Q: What does LAK on r²SCAN geometries give for an O atom (bonded to 4 In; 2.70 Å from the defect) at an O vacancy with one H 3.7 Å away (charge -1; as H on metal; the missing O was bonded to 3 In; the metals nearest to the vacant site are In at 1.9 Å, In at 2.0 Å, In at 2.4 Å, In at 2.7 Å and Zn at 4.0 Å) in amorphous indium zinc oxide with an atomic In:Zn ratio of 5:1 (remark: such values missed their lab check; a learned potential made the glass; the structure isn't a minimum in HSE06; it may ionize in a larger cell; metals trap two of the electrons, and in HSE06 such forms are almost never as stable as charge +1)?
A: The electric quadrupole coupling constant C_Q of the O-17 nucleus is -2.55 MHz.

Q: What does LAK on r²SCAN geometries give for an O atom (bonded to 3 In and 1 Ga at 1.96 to 2.28 Å) in amorphous indium gallium oxide with an atomic In:Ga ratio of 3:1 (defect-free quenched configuration #5) (remark: such values missed their lab check; a learned potential made the glass)?
A: The electric quadrupole coupling constant C_Q of the O-17 nucleus is -2.57 MHz.

Q: What does r2SCAN meta-GGA give for an O atom (bonded to 4 In; 3.57 Å from the defect) at an O vacancy holding two H (charge 0; as two H on metals; the missing O was bonded to 2 In and 2 Zn; nearest metals In at 2.0 Å, Zn at 2.0 Å, Zn at 2.2 Å, In at 2.7 Å and Ga at 3.3 Å) in a-InGaZnO4 obtained at a quenching rate of 3 K ps⁻¹ (remark: such values missed their lab check; a learned potential made the glass)?
A: The electric quadrupole coupling constant C_Q of the O-17 nucleus is 1.19 MHz and the η (EFG) is 0.50.

Task: estimate the LAK on r²SCAN geometries result for an O atom (bonded to 3 In; 3.51 Å from the defect) at an O vacancy holding two H (charge 0; as two H on metals; the missing O was bonded to 2 In and 1 Ga; nearest metals In at 1.8 Å, In at 2.1 Å, Ga at 2.9 Å, In at 3.2 Å and In at 3.5 Å) in amorphous oxide with a metal composition of In:Ga:Zn = 10:1:1 (remark: such values missed their lab check; a learned potential made the glass).
Answer: electric quadrupole coupling constant C_Q of the O-17 nucleus 4.61 MHz

Task: estimate the r²SCAN with semicore states result for an O atom (bonded to 1 In and 2 Ga at 1.82 to 2.12 Å) in amorphous In-Ga-Zn oxide (In:Ga:Zn = 1:3:6) (defect-free, quenched sample 6) (remark: such values missed their lab check; a learned potential made the glass).
Answer: electric quadrupole coupling constant C_Q of the O-17 nucleus 4.90 MHz

Q: What does HSE06 on r²SCAN geometries give for an O atom (bonded to 2 In and 1 Zn; to 1 In, 2 Ga and 1 Zn without the defect; 2.55 Å from the defect) at an O vacancy (charge +2; the missing O was bonded to 2 Ga and 1 Zn; nearest metals Zn at 2.2 Å, In at 2.5 Å, Ga at 2.7 Å, Ga at 3.0 Å and Zn at 3.2 Å) in amorphous In-Ga-Zn oxide (In:Ga:Zn = 2:3:1) (remark: such values missed their lab check; a learned potential made the glass)?
A: The electric quadrupole coupling constant C_Q of the O-17 nucleus is 5.06 MHz.

Task: estimate the r2SCAN meta-GGA result for an O atom (bonded to 3 Ga; 2.94 Å from the defect) at an O vacancy holding two H (charge +2; as one H on metal and a hydroxyl; the missing O was bonded to 3 Ga; nearest metals Ga at 1.8 Å, Ga at 1.9 Å, Ga at 2.3 Å, Ga at 3.0 Å and Ga at 3.7 Å) in non-crystalline Ga2O3 (remark: such values missed their lab check; a learned potential made the glass).
Answer: electric quadrupole coupling constant C_Q of the O-17 nucleus 6.16 MHz and η (EFG) 0.51

Q: What does HSE06 on r²SCAN geometries give for an O atom (bonded to 2 In and 1 Zn; 2.97 Å from the defect) at interstitial H (charge +1; as a hydroxyl; nearest metals Zn at 2.5 Å, In at 2.6 Å, In at 2.7 Å, Zn at 2.9 Å and In at 3.1 Å) in amorphous oxide with a metal composition of In:Ga:Zn = 2:1:2 (remark: such values missed their lab check; a learned potential made the glass)?
A: The electric quadrupole coupling constant C_Q of the O-17 nucleus is -6.35 MHz.

Task: estimate the r2SCAN meta-GGA result for an O atom (bonded to 2 In and 1 Ga; to 2 In and 2 Ga without the defect; 3.49 Å from the defect) at an O vacancy (charge +2; the missing O was bonded to 1 In and 2 Ga; nearest metals Ga at 2.1 Å, In at 2.2 Å, Ga at 2.6 Å, Ga at 2.8 Å and In at 3.6 Å) in amorphous indium gallium oxide with an atomic In:Ga ratio of 2:1 (remark: such values missed their lab check; a learned potential made the glass; includes a lasting rearrangement of the glass).
Answer: electric quadrupole coupling constant C_Q of the O-17 nucleus 5.37 MHz and η (EFG) 0.20

Task: estimate the LAK on r²SCAN geometries result for an O atom (neighbours In at 2.09 Å (which has 6 O), In at 2.20 Å (6 O), In at 2.23 Å (6 O), In at 2.53 Å (5 O); 2.5 Å from the defect) at an O vacancy holding two H (charge 0; as two H on metals; the missing O was bonded to 2 In and 1 Ga; nearest metals Ga at 2.0 Å, In at 2.0 Å, In at 2.2 Å, Ga at 3.2 Å and Ga at 3.4 Å) in amorphous oxide with a metal composition of In:Ga:Zn = 3:2:1 (remark: such values missed their lab check; a learned potential made the glass).
Answer: electric quadrupole coupling constant C_Q of the O-17 nucleus 3.35 MHz and η (EFG) 0.22

Q: What does r2SCAN meta-GGA give for an O atom (bonded to 2 In and 1 Ga; 3.72 Å from the defect) at an O vacancy holding one H (charge -1; as H on metal; the missing O was bonded to 3 In and 1 Ga; nearest metals In at 1.6 Å, Ga at 1.7 Å, In at 2.4 Å, In at 2.4 Å and Ga at 3.6 Å) in amorphous indium gallium oxide with an atomic In:Ga ratio of 1:1 (remark: such values missed their lab check; a learned potential made the glass; metals trap two of the electrons, and in HSE06 such forms are almost never as stable as charge +1)?
A: The electric quadrupole coupling constant C_Q of the O-17 nucleus is 4.54 MHz and the η (EFG) is 0.28.

Task: estimate the r2SCAN meta-GGA result for an O atom (bonded to 1 In and 3 Zn; 3.30 Å from the defect) at an O vacancy (charge +2; the missing O was bonded to 1 In and 3 Zn; nearest metals Zn at 2.4 Å, In at 2.4 Å, Zn at 2.5 Å, Zn at 2.7 Å and Zn at 2.9 Å) in amorphous In-Zn oxide (In:Zn = 1:3) (remark: such values missed their lab check; a learned potential made the glass).
Answer: electric quadrupole coupling constant C_Q of the O-17 nucleus -0.74 MHz and η (EFG) 0.62

Q: What does HSE06 on r²SCAN geometries give for an O atom (bonded to 2 In and 2 Zn; 2.66 Å from the defect) at interstitial H (charge -1; as a hydroxyl; nearest metals Zn at 2.2 Å, Zn at 2.5 Å, Zn at 2.6 Å, In at 2.8 Å and In at 2.9 Å) in amorphous indium zinc oxide with an atomic In:Zn ratio of 1:2 (remark: such values missed their lab check; a learned potential made the glass; it may ionize in a larger cell; metals trap two of the electrons, and in HSE06 such forms are almost never as stable as charge +1; the sign means little, as η is near 1)?
A: The electric quadrupole coupling constant C_Q of the O-17 nucleus is -3.01 MHz.

Q: What does LAK on r²SCAN geometries give for an O atom (bonded to 4 Zn; 3.53 Å from the defect) at an O vacancy (charge 0; the missing O was bonded to 1 In, 1 Ga and 2 Zn; nearest metals Zn at 1.8 Å, In at 1.9 Å, Zn at 1.9 Å, Ga at 2.5 Å and Zn at 3.4 Å) in amorphous oxide with a metal composition of In:Ga:Zn = 1:1:2 (remark: such values missed their lab check; a learned potential made the glass; the sign means little, as η is near 1)?
A: The electric quadrupole coupling constant C_Q of the O-17 nucleus is -0.64 MHz.

Task: estimate the r²SCAN with semicore states result for an O atom (bonded to 1 Ga and 3 Zn at 1.88 to 2.01 Å) in amorphous gallium zinc oxide with an atomic Ga:Zn ratio of 1:5 (defect-free quenched configuration #7) (remark: such values missed their lab check; a learned potential made the glass).
Answer: electric quadrupole coupling constant C_Q of the O-17 nucleus 1.43 MHz

Q: What does LAK on r²SCAN geometries give for an O atom (bonded to 1 Ga and 2 Zn at 1.82 to 1.96 Å) in amorphous In-Ga-Zn oxide (In:Ga:Zn = 1:1:4) (defect-free, quenched sample 6) (remark: such values missed their lab check; a learned potential made the glass)?
A: The electric quadrupole coupling constant C_Q of the O-17 nucleus is 4.07 MHz.